Computed values

crystal	space group	case	theory	remark	result
monoclinic HfO₂	P2₁/c, no. 14	Sr_{Hf}	r2SCAN with HSE06 band edges + a polaron self-interaction correction	such peaks were too low in GaN	emission peak if radiative (electron capture at charge -1) 2.97 eV
methylated amorphous SiO2 (a model of SiOCH), with 2.8 Si-CH3 and 1.4 OH per nm²	-	MoCl5 adsorbed on a full inhibitor layer of (dimethylamino)trimethylsilane (bound by SiMe3(NMe2) + H* → SiC3H9* + C2H7N; 0.7 per nm²), 1.45 nm² cell	transition-state theory on optB88-vdW//r2SCAN+rVV10	not checked against measurements; one patch of a glass that a learned potential made; the slab may have a lower form; with estimated vibrations	log10 of the rate constant of molecular desorption in s⁻¹ (250 °C) 10.8; log10 of the rate constant of molecular desorption in s⁻¹ (400 °C) 12.1; log10 of the rate constant of molecular desorption in s⁻¹ (550 °C) 12.9
a Si dangling bond (backed by two N and one O) near the interface of Si2N2O on Si(001)	-	3.5 Å into the amorphous Si2N2O from interface 1, total charge 0, reaction: Si• + HCl → Si-Cl + H	r2SCAN+rVV10	one path at one site in one model; an end point may not be fully relaxed; more than one step, with one saddle converged; the products have a lower arrangement; not checked against measurements	reverse barrier 0.19 eV
monoclinic ZrHfO₄	Pc, no. 7	Rh_{Hf}, an ordered alloy, in its lowest form at each charge	HSE06	not checked against measurements	lowest principal value of the elastic dipole (positive if it expands the crystal) (charge -1, Fermi level at the valence band top) -1.9 eV; middle principal value of the elastic dipole (positive if it expands the crystal) (charge -1, Fermi level at the valence band top) 0.0 eV; highest principal value of the elastic dipole (positive if it expands the crystal) (charge -1, Fermi level at the valence band top) 6.8 eV
Si(OH)₃-GeH₃ (SiGe cluster model) + H2O at TS1 of aqueous Si-Ge bond cleavage	-	3 further explicit waters, in pure water, associative path; at this point: Si-O forms	ωB97M-V/SMD//B3LYP-D4	-	Si-Ge Wiberg bond order (bond to the leaving group) 0.88; intrinsic atomic orbital charge on the central Si 1.55 e; intrinsic atomic orbital charge on the leaving Ge 0.14 e; Si-O Wiberg bond order (forming bond) 0.22
the gas-phase dissociative ionization e⁻ + PtO → Pt + O⁺ + 2 e⁻	-	-	r2SCAN-D4//ωB97X-D3(BJ)	not checked against measurements; includes a large, rough spin-orbit shift; a ground state's spin is unsure	thermochemical threshold energy at 0 K 18.31 eV
pair of neutral W and Bi atoms in vacuum	-	lowest electronic state found, relative to the separate atoms	scalar-relativistic ωB97M-V	not checked against measurements	interaction energy (0.45 Å apart) 8058.8 eV; interaction energy (0.5 Å apart) 5590.3 eV; interaction energy (0.6 Å apart) 2894.8 eV; interaction energy (0.7 Å apart) 1617.1 eV; interaction energy (0.8 Å apart) 945.0 eV; interaction energy (0.9 Å apart) 573.3 eV
Ir	Fm-3m	free-standing 1.11 nm thick (111) film, 5 atomic layers, with 7.8 N atoms/nm² adsorbed in an ordered layer on the top face, 300 K, current along [10-1]	RPBE on rescaled r2SCAN geometries	not checked against measurements	ballistic conductance per width 20.7 G₀/nm; ballistic conductance per cross-sectional area 1.43 ×10¹⁵ S/m²; ratio to the bulk's ballistic conductance per area 0.716; ratio to the bulk's conductivity (at the same constant relaxation time) 0.467; ratio to the clean film's ballistic conductance (along the same crystal direction) 0.796
monoclinic Al₇ScN₈	Cm, no. 8	Niᵢ, an ordered alloy, in the growth that favours it most, with chemical potentials relative to the elements of 0 eV for Ni	r2SCAN with HSE06 band edges	a lower state may be missing; the defect may not keep this charge in a larger cell; an unsure finite-size correction; not checked against measurements	formation energy with Fermi level at valence band top (charge +4) -0.70 eV
wurtzite AlN	P6₃mc, no. 186	Hᵢ–B_{Al} pair, charge +1, atom: N with 1 H at 1.01 Å and 3 Al at 1.88 to 1.90 Å, 1.0 Å from the defect	r2SCAN ΔSCF	such values missed their lab check	core-level N 1s binding-energy shift (relative to the perfect crystal) 1.30 eV; initial-state part of the N 1s shift (relative to the perfect crystal) 0.95 eV; final-state (screening) part of the N 1s shift (relative to the perfect crystal) 0.35 eV
ZrO₂ in the tetragonal P42/nmc structure with Be replacing 3.12% of the cations, charge-balanced by vacancies on 1.56% of the O sites	-	clamped to the polar phase's (001) plane at 0% biaxial strain, in its own lowest orientation, one quasi-random Zr31BeO63 cell	r2SCAN+rVV10	not checked against measurements; the tetragonal cell is distorted, and is tetragonal only on average	shortest edge of the pseudocubic cell 5.072 Å; middle edge of the pseudocubic cell 5.077 Å; longest edge of the pseudocubic cell 5.270 Å
GaN(10-10), with one OH on each top Ga and one H on each top N	-	band of the N-H stretch of weakly hydrogen-bonded NH bonded to three Ga (6 modes per cell), 1.0 nm² cell	rev-vdW-DF2	not checked against measurements	infrared intensity (per cell, field normal to the surface) 75 km/mol